Relaxed structures from a DFT study of an N dangling bond (backed by two Si) near the interface of SiO2 on Si3N4

They can include metastable forms and reference structures, such as a clean host or a free molecule. Learned potentials proposed many of the starting structures, and made any amorphous part.

A reaction's end (H11N81O75Si97, charge +1, net moment 1 μB), relaxed in HSE06:
264
Lattice="11.3 0 0 0 11.3 0 0.0291 0.0511 25.4063" pbc="T T T"
O 6.309 10.133 0.149
Si 6.872 8.614 0.246
Si 3.215 9.721 0.31
O 10.497 10.578 0.322
O 9.005 5.888 0.38
N 1.804 6.474 0.351
N 10.721 7.865 0.447
Si 9.65 2.234 0.683
O 4.996 5.925 0.806
N 4.199 8.363 0.824
N 1.678 9.264 0.885
O 11.078 2.954 0.967
Si 1.152 2.03 1.07
Si 6.116 4.792 1.073
N 3.775 11.134 1.099
N 8.298 3.064 1.251
Si 3.48 3.829 1.33
Si 5.502 10.894 1.284
Si 10.023 6.605 1.406
N 6.256 1.025 1.612
O 2.55 2.547 1.698
N 5.09 3.507 1.728
N 6.641 7.96 1.848
N 9.275 0.864 1.855
Si 10.634 11.112 1.871
Si 7.767 1.573 2.046
N 11.223 5.519 2.008
Si 1.547 6.142 1.97
N 0.666 0.89 2.229
N 2.728 4.966 2.344
N 7.119 5.261 2.421
Si 5.039 8.409 2.38
Si 1.315 9.193 2.578
Si 5.518 2.147 2.718
Si 8.036 3.863 2.744
N 5.208 10.047 2.81
Si 7.407 6.896 2.934
N 9.157 7.064 2.933
H 10.28 9.047 2.921
N 10.988 9.769 2.861
Si 3.76 11.014 2.891
N 1.494 7.546 3.082
N 7.09 2.531 3.389
Si 10.99 4.634 3.449
H 3.699 6.827 3.475
N 2.384 10.186 3.519
N 4.31 1.261 3.638
N 9.472 3.893 3.704
N 4.451 7.462 3.703
H 9.699 1.482 3.83
Si 0.702 1.705 3.837
N 0.873 3.438 3.756
Si 2.388 4.241 3.851
N 10.453 1.335 4.482
Si 9.703 6.748 4.56
N 6.882 7.207 4.608
N 2.443 5.669 4.731
N 11.189 6.001 4.658
Si 1.381 6.925 4.723
N 1.95 1.145 4.908
N 3.428 3.518 4.999
Si 3.522 1.855 5.107
Si 1.892 10.716 5.103
H 7.394 2.377 5.192
Si 5.265 7.149 5.18
N 8.565 5.515 5.315
Si 9.043 3.87 5.393
N 0.327 10.404 5.682
Si 10.285 0.303 5.78
N 8.031 2.647 5.95
N 9.277 7.788 5.869
Si 3.311 4.976 5.969
N 4.876 5.638 6.045
Si 7.823 6.85 6.008
N 1.876 7.704 6.205
N 3.079 10.144 6.238
H 10.893 4.917 6.264
N 8.916 10.684 6.273
H 5.551 10.658 6.447
N 5.092 8.26 6.535
N 10.176 4.276 6.599
N 4.178 1.531 6.682
Si 3.375 8.523 6.784
Si 9.307 9.106 6.917
Si 4.278 11.133 6.982
N 10.734 0.863 7.304
N 2.277 5.177 7.367
N 7.003 6.551 7.444
Si 0.361 10.65 7.385
Si 5.789 5.261 7.467
Si 7.445 2.475 7.558
N 6.058 3.537 7.658
Si 1.843 6.806 7.738
N 7.698 9.161 7.74
Si 7.971 10.902 7.752
N 6.782 0.868 7.921
Si 6.325 8.142 7.871
N 10.76 9.3 7.957
N 1.63 0.23 8.142
Si 4.659 2.544 8.09
N 0.554 3.19 8.224
Si 10.228 3.816 8.255
N 3.186 7.695 8.312
Si 0.524 1.513 8.401
N 8.916 2.73 8.489
Si 1.945 4.079 8.626
N 4.204 10.849 8.705
N 3.238 3.081 8.87
N 4.898 5.538 8.874
N 0.596 6.968 8.93
Si 5.649 0.375 9.246
N 8.877 11.178 9.181
Si 0.246 8.618 9.304
Si 2.584 10.984 9.439
Si 4.298 7.022 9.451
N 5.616 8.154 9.47
Si 9.403 1.474 9.581
N 10.197 4.912 9.553
H 5.262 4.985 9.641
N 5.076 1.866 9.705
N 1.689 9.559 9.86
N 11.088 1.307 9.96
H 9.346 4.907 10.096
N 1.688 4.831 10.157
Si 0.242 5.767 10.194
N 6.468 10.653 10.288
Si 3.547 2.307 10.419
N 2.395 1.006 10.666
Si 8.049 11.192 10.677
N 10.902 8.693 10.885
Si 5.868 9.148 10.853
N 8.436 1.592 10.969
N 3.843 6.502 11.031
H 8.792 7.06 11.025
Si 0.64 0.876 11.373
Si 2.911 5.03 11.35
Si 1.17 9.224 11.464
N 3.655 3.488 11.703
N 11.158 6.267 11.825
Si 9.962 7.555 11.764
O 7.056 8.757 11.917
N 4.47 9.177 11.909
N 8.703 10.776 12.227
Si 3.757 7.646 12.32
N 0.942 10.69 12.264
N 2.03 8.025 12.391
Si 9.075 1.189 12.489
N 10.781 1.61 12.586
O 2.213 5.425 12.771
O 5.587 4.749 12.93
Si 1.141 6.629 12.93
Si 7.442 9.949 13.002
N 6.088 11.069 13.021
Si 4.515 3.544 13.256
N 9.599 8.177 13.313
Si 4.615 10.247 13.314
H 10.182 8.978 13.53
O 3.262 11.122 13.503
O 5.394 2.245 13.575
O 8.026 1.659 13.656
N 4.647 7.062 13.748
Si 1.701 10.756 13.789
Si 6.499 1.155 13.947
Si 6 5.971 13.912
O 7.444 6.764 13.882
Si 0.106 1.894 14.134
O 1.162 3.103 14.208
O 0.825 6.9 14.505
Si 8.403 7.947 14.518
O 0.931 0.584 14.606
O 3.581 3.739 14.606
N 7.569 9.453 14.647
O 1.503 9.436 14.665
N 4.852 9.554 14.892
O 10.232 2.138 15.19
Si 4.513 7.927 15.242
O 6.191 5.17 15.316
Si 2.231 3.3 15.426
O 6.389 0.54 15.457
Si 1.523 8.036 15.453
Si 6.286 10.202 15.63
O 3.042 7.643 15.817
O 9.111 7.763 15.952
O 2.413 1.885 16.247
O 5.626 7.403 16.323
O 1.528 4.378 16.462
Si 6.327 5.974 16.709
Si 10.233 1.983 16.793
O 10.503 5.807 16.836
O 0.818 8.254 16.878
O 8.75 1.538 17.174
Si 9.295 6.797 17.233
O 6.156 9.975 17.238
O 0.086 0.97 17.268
O 7.819 6.108 17.327
Si 1.69 0.904 17.377
Si 0.203 4.669 17.398
O 10.569 3.371 17.504
O 1.966 10.582 17.487
O 5.473 5.127 17.743
Si 1.217 9.26 18.1
O 4.688 2.794 18.387
Si 7.974 1.787 18.557
O 7.28 3.25 18.595
Si 5.836 10.772 18.621
O 6.839 0.699 18.722
O 2.268 1.576 18.734
Si 5.807 3.911 18.737
O 9.652 7.52 18.652
O 11.093 9.702 18.738
O 4.383 0.163 18.765
O 0.578 5.073 18.902
Si 3.831 1.642 19.137
O 2.093 8.402 19.191
Si 9.976 8.848 19.543
O 9.047 1.501 19.723
O 8.562 9.578 19.787
O 6.035 9.832 19.933
O 5.742 4.628 20.177
O 3.838 6.57 20.218
Si 0.733 4.963 20.499
Si 2.5 7.469 20.472
O 3.919 2.104 20.681
O 1.831 3.804 20.741
O 1.312 6.434 20.915
Si 7.366 9.84 20.86
Si 4.837 5.611 21.081
O 10.605 8.744 21.051
Si 8.96 0.985 21.25
O 10.65 4.542 21.299
Si 3.132 3.238 21.513
O 7.659 11.319 21.506
O 10.229 0.058 21.625
O 2.863 8.451 21.723
O 8.958 2.399 22.049
O 3.99 4.54 21.963
O 5.792 6.521 21.993
O 7.261 8.707 22.018
Si 10.831 9.952 22.134
O 1.105 10.26 22.385
Si 10.038 3.544 22.459
O 2.663 2.461 22.828
Si 6.811 7.396 22.874
O 11.278 2.68 23.01
Si 2.178 9.201 22.964
O 8.093 6.486 23.292
O 10.122 9.445 23.498
Si 1.403 2.937 23.68
O 9.327 4.317 23.704
O 1.446 4.614 23.765
O 1.267 8.143 23.801
O 3.677 6.541 24.016
O 3.213 9.812 24.07
Si 8.332 5.356 24.437
N 6.116 7.774 24.404
Si 2.541 5.499 24.582
H 9.585 1.764 24.731
O 1.494 1.891 24.921
O 6.92 4.763 25.025
Si 4.705 7.161 25.137
Si 9.958 9.256 25.081
O 3.357 4.236 25.193
Si 1.077 7.987 25.388
O 8.447 8.874 25.38

A reaction's end (H11N81O75Si97, charge +1, net moment 1 μB), relaxed in HSE06:
264
Lattice="11.3 0 0 0 11.3 0 0.0291 0.0511 25.4063" pbc="T T T"
O 6.299 10.153 0.132
Si 6.865 8.633 0.227
N 1.785 6.478 0.344
Si 3.21 9.737 0.295
O 10.492 10.596 0.33
O 9.001 5.902 0.362
N 10.716 7.879 0.434
Si 9.628 2.263 0.698
O 4.991 5.932 0.793
N 4.188 8.376 0.801
N 1.674 9.274 0.874
O 11.073 2.961 0.965
Si 1.146 2.04 1.069
Si 6.122 4.81 1.078
N 3.773 11.152 1.083
N 8.291 3.1 1.3
Si 3.475 3.845 1.327
Si 5.505 10.917 1.274
Si 10.006 6.625 1.397
N 6.264 1.042 1.623
O 2.547 2.561 1.696
N 5.084 3.525 1.73
N 9.263 0.883 1.843
N 6.624 7.974 1.818
Si 10.617 11.136 1.883
N 11.195 5.519 2.01
Si 1.515 6.143 1.962
Si 7.771 1.6 2.081
N 0.67 0.897 2.227
N 2.711 4.98 2.339
N 7.103 5.294 2.434
Si 5.028 8.425 2.352
Si 1.297 9.202 2.565
Si 5.514 2.164 2.714
Si 8.023 3.901 2.8
N 5.198 10.06 2.794
Si 7.395 6.937 2.936
N 9.148 7.121 2.89
H 10.27 9.062 2.924
N 10.98 9.783 2.86
Si 3.751 11.021 2.869
N 1.467 7.553 3.077
N 7.067 2.551 3.421
H 3.624 6.881 3.442
Si 10.965 4.626 3.458
N 2.377 10.191 3.506
N 4.301 1.268 3.626
N 0.862 3.436 3.75
N 4.396 7.489 3.667
Si 0.694 1.706 3.828
N 9.47 3.86 3.752
Si 2.366 4.247 3.837
H 9.705 1.85 4.086
N 10.457 1.301 4.472
Si 9.654 6.736 4.518
N 6.821 7.41 4.571
N 2.407 5.672 4.732
N 11.153 6.002 4.65
Si 1.335 6.924 4.712
N 1.949 1.149 4.907
N 3.417 3.525 4.987
Si 3.512 1.864 5.073
N 8.428 5.59 5.111
Si 5.24 7.22 5.122
Si 1.888 10.723 5.084
H 7.347 2.497 5.189
Si 8.994 4.054 5.454
N 0.33 10.41 5.68
Si 10.295 0.304 5.784
N 9.268 7.802 5.832
Si 3.296 4.981 5.947
Si 7.787 6.891 5.907
N 7.94 2.805 5.974
N 4.892 5.622 5.961
N 1.855 7.696 6.207
N 3.076 10.152 6.224
N 8.924 10.69 6.282
H 10.818 4.993 6.353
H 5.57 10.666 6.412
N 5.042 8.248 6.547
N 4.211 1.544 6.658
N 10.139 4.303 6.657
Si 3.337 8.53 6.78
Si 9.305 9.091 6.89
Si 4.293 11.12 6.954
N 10.736 0.846 7.327
N 2.295 5.173 7.372
Si 5.775 5.381 7.395
N 7.013 6.581 7.396
Si 0.362 10.637 7.386
Si 7.532 2.432 7.569
Si 1.819 6.797 7.737
N 7.686 9.163 7.727
Si 6.312 8.153 7.85
Si 7.992 10.884 7.756
N 6.804 0.867 7.917
N 6.106 3.593 7.906
N 10.761 9.283 7.951
N 1.646 0.211 8.135
Si 4.586 2.469 8.098
Si 10.261 3.799 8.244
N 0.587 3.162 8.256
N 3.139 7.727 8.33
Si 0.545 1.496 8.409
N 8.95 2.694 8.511
Si 1.95 4.073 8.633
N 4.727 5.615 8.69
N 4.221 10.849 8.681
N 3.232 3.059 8.891
H 6.171 3.756 8.921
N 0.577 6.943 8.934
Si 5.667 0.354 9.239
N 8.882 11.15 9.194
Si 0.237 8.598 9.303
Si 4.275 7.06 9.448
Si 2.592 10.963 9.433
N 5.622 8.146 9.464
Si 9.438 1.433 9.594
N 10.224 4.854 9.593
N 5.085 1.847 9.699
N 1.693 9.543 9.857
N 11.113 1.26 9.97
N 1.722 4.838 10.159
H 9.417 4.76 10.192
Si 0.252 5.739 10.209
N 6.476 10.643 10.291
Si 3.553 2.286 10.443
N 2.419 0.976 10.672
Si 8.059 11.175 10.689
N 10.914 8.672 10.894
Si 5.885 9.133 10.857
N 8.458 1.573 10.976
N 3.893 6.489 11.023
H 8.811 7.032 11.045
Si 2.953 5.018 11.341
Si 0.657 0.843 11.385
Si 1.186 9.199 11.463
N 3.676 3.467 11.711
N 11.181 6.245 11.841
Si 9.981 7.531 11.779
O 7.077 8.743 11.913
N 4.489 9.162 11.91
N 8.719 10.757 12.234
Si 3.786 7.627 12.324
N 0.964 10.662 12.272
N 2.058 7.998 12.378
Si 9.095 1.168 12.498
N 10.801 1.583 12.594
O 2.258 5.413 12.765
O 5.602 4.731 12.937
Si 1.173 6.606 12.932
Si 7.458 9.93 13.009
N 6.107 11.053 13.021
Si 4.532 3.527 13.268
N 9.617 8.158 13.326
Si 4.632 10.235 13.316
H 10.205 8.954 13.548
O 3.284 11.116 13.501
O 5.413 2.227 13.577
O 8.044 1.642 13.661
N 4.669 7.046 13.75
Si 1.727 10.736 13.796
Si 6.021 5.952 13.918
O 7.463 6.747 13.882
Si 6.518 1.137 13.951
Si 0.128 1.872 14.141
O 1.186 3.079 14.205
O 0.86 6.879 14.505
Si 8.417 7.929 14.527
O 0.947 0.557 14.612
O 3.599 3.721 14.616
O 1.55 9.409 14.661
N 7.58 9.433 14.651
N 4.864 9.538 14.892
O 10.252 2.126 15.191
Si 4.534 7.911 15.246
O 6.212 5.152 15.32
Si 2.245 3.284 15.432
O 6.404 0.522 15.459
Si 1.552 8.014 15.459
Si 6.296 10.185 15.636
O 3.069 7.617 15.83
O 9.116 7.75 15.964
O 2.42 1.869 16.253
O 5.657 7.391 16.317
O 1.539 4.367 16.458
Si 6.344 5.958 16.714
Si 10.242 1.975 16.796
O 10.517 5.797 16.834
O 0.833 8.242 16.873
O 8.752 1.542 17.163
Si 9.307 6.781 17.244
O 6.155 9.961 17.241
O 0.09 0.957 17.271
O 7.834 6.085 17.335
Si 1.694 0.891 17.385
Si 0.216 4.66 17.399
O 10.583 3.362 17.504
O 1.971 10.571 17.487
O 5.473 5.122 17.741
Si 1.222 9.248 18.1
O 4.682 2.791 18.387
Si 7.974 1.785 18.548
O 7.276 3.245 18.585
Si 5.837 10.768 18.62
O 6.842 0.694 18.705
O 2.267 1.566 18.741
Si 5.803 3.906 18.737
O 9.662 7.505 18.661
O 11.095 9.688 18.73
O 4.384 0.161 18.762
O 0.591 5.07 18.899
Si 3.831 1.638 19.142
O 2.097 8.393 19.188
Si 9.978 8.841 19.544
O 9.049 1.501 19.71
O 8.562 9.571 19.773
O 6.037 9.833 19.932
O 5.744 4.623 20.175
O 3.836 6.559 20.212
Si 0.738 4.961 20.5
Si 2.503 7.463 20.473
O 3.923 2.1 20.684
O 1.84 3.803 20.737
O 1.312 6.433 20.915
Si 7.372 9.839 20.853
Si 4.838 5.607 21.079
O 10.603 8.747 21.052
Si 8.965 0.989 21.241
O 10.653 4.54 21.29
Si 3.136 3.236 21.516
O 7.666 11.32 21.493
O 10.236 0.064 21.606
O 2.87 8.451 21.716
O 8.959 2.402 22.036
O 3.997 4.536 21.963
O 5.79 6.529 21.98
O 7.269 8.707 22.008
Si 10.835 9.961 22.13
O 1.112 10.265 22.362
Si 10.037 3.547 22.455
O 2.66 2.461 22.828
Si 6.808 7.4 22.866
O 11.277 2.682 23.005
Si 2.181 9.208 22.953
O 8.085 6.485 23.279
O 10.131 9.47 23.498
Si 1.399 2.941 23.679
O 9.321 4.323 23.691
O 1.443 4.62 23.753
O 1.27 8.152 23.79
O 3.667 6.548 24.009
O 3.209 9.832 24.055
Si 8.327 5.362 24.429
N 6.108 7.787 24.386
Si 2.53 5.507 24.577
H 9.541 1.825 24.736
O 1.492 1.9 24.921
O 6.919 4.768 25.025
Si 4.701 7.169 25.125
Si 9.955 9.278 25.082
O 3.345 4.245 25.19
Si 1.069 7.998 25.377
O 8.439 8.894 25.357
